Q: What does r2SCAN give for an O atom (bonded to 2 In and 1 Ga; 3.45 Å from the defect) at an O vacancy holding two H (charge 0; as two H on metals; the missing O was bonded to 2 In and 1 Zn; nearest metals In at 2.0 Å, In at 2.4 Å, Zn at 3.2 Å, Ga at 3.3 Å and Ga at 3.6 Å) in amorphous InGaZnO4 (remark: such values missed their lab check; a learned potential made the glass)?
A: The oxygen-17 quadrupolar coupling C_Q is 6.44 MHz and the EFG tensor asymmetry is 0.30.